trigonal SSeW (space group P-3m1), 2D form, 1L | DFT (PBE) (remark: doubtful) | valence band maximum below the vacuum level: 5.74 eV